Calculations on C on O's site in hexagonal La2O3 (space group P-3m1) (net spin 1 μB at charge +1 and 2 μB at charge 0, in a metastable form at charge 0) with r²SCAN (remark: one charge is never the lowest (negative U); such values missed their lab check) yield a lattice relaxation energy in charge state +1, starting from the relaxed structure of charge state 0 of 1.08 eV, a mean number of phonons emitted (Huang–Rhys factor) on relaxing in charge state +1 from the charge 0 geometry of 45, an energy of the effective phonon mode at charge +1, 1D configuration coordinate for the +1/0 transition of 19 meV and an energy of the effective phonon mode at charge 0, 1D configuration coordinate for the +1/0 transition of 19 meV.
With r2SCAN+rVV10, we obtain for a surface O atom (bonded to H and Zr, and to Mg of the adsorbate; 0.5 Å above the adsorbate-free surface's top heavy atom) beside intact adsorbed MgCp2 on hydroxylated m-ZrO2(-111) slab with 4.5 bridge-bonded OH per nm² of surface (0.75 nm⁻² coverage) (remark: partly dissociated, with a bond stretched by over 18%; a bond of the surface opens) a bond distance R(O–H) of 0.96 Å, a bond distance R(O–Zr) of 2.13 Å and a length of the O-Mg bond to the adsorbed species of 2.00 Å.
With r2SCAN+rVV10, we obtain for the ligand transfer F* + AlCl(CH3)2 → CH3* + AlFCl(CH3), which hands CH3 to a top Mg atom (originally bonded to 5 F; already with 1 CH3 in place of as many F) on MgF2(110) surface (periodic surface cell, 1.58 nm² in area) a zero-point correction to the adsorption energy before reaction of 0.03 eV.
Calculations on the first transition state in the aqueous oxidation of the Ge-Ge bond of Ge(OGeH3)3-GeH3 (a cluster model of germanium under its native oxide) by H2O2 (3 further explicit waters, etchant at 1 mol/L, multistep oxidation; at this point: Ge-O forms and 2 H transfers) with ωB97M-V/SMD//B3LYP-D4 yield a Wiberg bond index of the Ge–Ge bond to the leaving group of 0.89, an intrinsic atomic orbital partial charge on the central germanium atom of 1.30 e, an IAO charge on the leaving Ge of 0.23 e and a Wiberg bond index (WBI) for the incipient Ge–O bond of 0.35.
Calculations on a Mo atom (bonded to 1 C at 2.20 Å, 1 Si at 2.58 Å and 8 Mo at 2.58 to 3.19 Å; bonded to the added C; in the electrode's outer plane) at C on O's site (1.4 Å outside the electrode's outer plane) in a stack of Mo(110)/a-SiO2/Mo(110) stack with 1.8 extra O atoms per nm² with LAK ΔSCF on r2SCAN geometries (remark: atoms' shifts narrowly missed their lab check; one small model of the interface; the stack has a lower, rebuilt form) yield a Mo 3d chemical shift relative to the same atom in the absence of the defect of -0.22 eV.
Calculations on an O atom (neighbours Ga at 1.89 Å (which has 3 O), Ga at 1.91 Å (4 O), Ga at 1.92 Å (4 O); 3.58 Å from the defect) at an O vacancy holding one H (charge 0; as H on metal; the missing O was bonded to 4 Ga; nearest metals Ga at 1.7 Å, Ga at 2.2 Å, Ga at 2.2 Å, Ga at 2.3 Å and Ga at 3.4 Å) in Ga2O3 in the amorphous state with HSE06 on r2SCAN geometries (remark: a learned potential made the glass; this form is never the stable one in HSE06) yield a s-like net spin within the atom's PAW radius of 0.011 electrons and a p-orbital spin population in the atom's PAW sphere of 0.054 electrons.
With binary-encounter-Bethe (BEB) theory on G0W0 levels//ωB97X-D3(BJ), we obtain for gaseous Co(CO)(NO)(CNMe) (name: carbonyl(methyl isocyanide)(nitrosyl)cobalt) (remark: not checked against measurements; spin-contaminated) a total ionisation cross section σ_ion for 8 eV electrons of 0.125 Å², a total ionisation cross section σ_ion for 10 eV electrons of 0.779 Å², a total ionisation cross section σ_ion for 12 eV electrons of 1.48 Å², a total ionisation cross section σ_ion for 15 eV electrons of 2.64 Å², a total ionisation cross section σ_ion for 20 eV electrons of 5.69 Å² and a total ionisation cross section σ_ion for 30 eV electrons of 10.8 Å².
Calculations on a N monovacancy neighboring a Hf dopant on a Si site in β-silicon nitride (space group P63/m) (3-coordinate N site, mean N–Si bond length 1.73 Å, spin-only moments 0 μB (charge +1) and 1 μB (charge 0)) with HISS (remark: such values missed their lab check) yield an emission FWHM at 0 K for electron capture in charge state +1 of 0.54 eV and an emission linewidth at 0 K for hole capture by the 0 charge state of 0.53 eV.
Calculations on an Ir dopant on a Ti site in rutile (titanium dioxide) (spin magnetic moments of 2 and 3 μB in charge states +3 and +2, respectively) with HSE06 (remark: the spin is unsure; depends on the cell's size; such barriers missed their lab check, and real ones can be far lower) yield a classical thermal barrier for electron capture from the 1D configuration-coordinate model, starting charge state +3 of 2.25 eV and a Marcus barrier for electron capture in charge state +3 of 2.31 eV.
Calculations on the band of the Hf-O stretch of OH bonded to two Hf (mixed with the bend of OH bonded to two Hf; the higher in wavenumber of 2 such; one mode per cell) at the reacting site before the step O-H* + O-HfCl3* → (O)2HfCl2* + HCl (earlier: HfCl4 binds at O-H and loses Cl as HCl) on hydroxylated m-HfO2(-111) (2.3 terminal OH and 2.3 μ-OH per nm²) (computational cell 1.3 nm² in area) with r2SCAN+rVV10 (remark: not checked against measurements; less sure, as it couples to atoms that were held) yield an IR band intensity per simulation cell (electric field along the surface normal) of 0.2 km/mol.
With r²SCAN, we obtain for Br-doped SnO2 (P42/mnm, 1.04% of O sites substituted, 5.7×10²⁰ cm⁻³) (periodic dopants (q = 0, site sym. mm2), undoped r2SCAN cell, w/o SOC) (remark: not checked against measurements; another form is close in energy, and other methods may prefer it) a free-electron count per dopant of 1.
Calculations on the bond-breaking step CH3CNC(CH)CH2* → CH2C(CH)N* + CH3C* on the Al/Cu-terminated (101) slab of θ-CuAl2 with harmonic transition-state theory on r2SCAN+rVV10//rev-vdW-DF2 (remark: the same calculation in rev-vdW-DF2 missed its lab check on barriers; the surface itself rearranges; a lower minimum than the products' lies just after the saddle) yield a log10 kb (s⁻¹ per site, unit coverages) at 300 °C of -0.3.
With DD-r2SCAN, we obtain for a Re dopant on an Al site in w-aluminum nitride (N↑ − N↓ equivalent to 1 μB at q = -1 and 0 μB at q = -2, higher-lying local minimum at q = -1) (remark: a lower electronic state was found) a configuration coordinate displacement ΔQ for the -1/-2 transition of 3.43 amu^½ Å and a peak atomic displacement for the -1/-2 charge-state pair of 0.23 Å.
With TASK, we obtain for a Ga vacancy near the Si3N4/Al0.25Ga0.75N interface, polar faces (at 0.7 Å into Al0.25Ga0.75N off interface 1, the Al0.25Ga0.75N (0001) metal-polar face bordering Si3N4, with bonds to 4 N) (remark: one site in one model; one charge is only metastable; includes a wider rearrangement of the stack; not converged with the cell's size; the same calculation in HSE06 missed its lab check) a defect transition level (+4/+3) above EV of Al0.25Ga0.75N of -0.40 eV.
With r2SCAN-D4//ωB97X-D3(BJ), we obtain for gaseous IrCp(NCMe) (name: (acetonitrile)(cyclopentadienyl)iridium) (remark: not checked against measurements) a vertical ionisation energy (VIE) of 7.54 eV, an IE_ad (rearranged cation structure) of 6.98 eV, an E(neutral) − E(anion) with both at the neutral equilibrium geometry of 0.25 eV and a vertical photodetachment energy of the anion of 0.84 eV.
With r2SCAN+rVV10, we obtain for an isolated silver adatom on the (0001) surface of cobalt subjected to 1.5% tensile biaxial strain (remark: this method missed its lab check on metal adatoms) an adatom binding energy relative to the free atom (negative = bound) of -2.814 eV.